First-principles data

ZrTe (space group P-6m2); r2SCAN+rVV10; magnetic moment 0.00 μB per atom
Y3C2 (space group P-3m1); r2SCAN+rVV10; magnetic moment 0.00 μB per atom